| Compound | System | Functional | Remark | Result |
|---|---|---|---|---|
| F- and NH-containing amorphous Si3N4 after atomic rearrangement | one impact of a neutral 5 eV O atom, polar angle 0°, aim 0.1 Å from highest Si, trajectory clearing F at 0.6 Å above the top by 0.69 Å and Si at 0.8 Å below the top by 0.10 Å, T_slab = 0 K | r2SCAN molecular dynamics | the total energy wasn't well conserved; one trajectory, not a mean; a learned potential made the glass | residual kinetic energy of the retained atoms when the run ends at 279 fs 2.83 eV; rise in the system's potential energy when the run ends at 279 fs 0.15 eV; energy dissipated by the damping representing the surrounding solid by the end of the 279 fs run 2.11 eV |
| Cl-terminated Si(100)-(2×1) (one Cl per dimer atom) | one impact of a neutral 25 eV Ne atom, θ = 0°, impact point 0.1 Å from the uppermost Si atom, impact parameter 0.75 Å to an Cl at +1.9 Å and 0.10 Å to an Si at 0 Å relative to the top, Ts = 0 K | r2SCAN molecular dynamics | one trajectory, not a mean | residual kinetic energy of the retained atoms when the run ends at 527 fs 5.16 eV; rise in the system's potential energy when the run ends at 527 fs 11.20 eV; energy dissipated by the damping representing the surrounding solid by the end of the 527 fs run 7.45 eV |
| fluorinated monoclinic HfO2(-111) at a coverage of 18.3 F nm⁻² | one impact of a neutral 25 eV Cl atom, along the normal, straight-in line passing 1.14 Å from F (z = +1.0 Å) and 1.30 Å from Hf (z = −0.5 Å), z from the top, slab at 0 K | r2SCAN molecular dynamics | one trajectory, not a mean | residual kinetic energy of the retained atoms when the run ends at 410 fs 7.21 eV; rise in the system's potential energy when the run ends at 410 fs 8.72 eV; energy dissipated by the damping representing the surrounding solid by the end of the 410 fs run 8.61 eV |
| bare (111) face of Cu | one impact of a neutral 50 eV Ar atom, impacting along the normal, in-plane distances 0.71 Å and 1.90 Å from two uppermost Cu atoms, at 0 K | r2SCAN molecular dynamics | one trajectory, not a mean | residual kinetic energy of the retained atoms when the run ends at 531 fs 7.02 eV; rise in the system's potential energy when the run ends at 531 fs 10.77 eV; energy dissipated by the damping representing the surrounding solid by the end of the 531 fs run 27.60 eV |